Computed values

At the B3LYP-D4/C-PCM with no outer waters level, Ca(C₆H₄O₂)(OH)(H₂O)₅⁻ (aq) (distorted dodecahedral, singlet, ligand bound by 2 phenolic O; ligand, in any protonation state: catecholate) shows a shortest bond length from Ca to the ligand's phenolic O of 2.328 Å, a longest bond length from Ca to the ligand's phenolic O of 2.412 Å, a bond length from Ca to hydroxide of 2.410 Å, a shortest bond length from Ca to water of 2.509 Å and a longest bond length from Ca to water of 2.611 Å.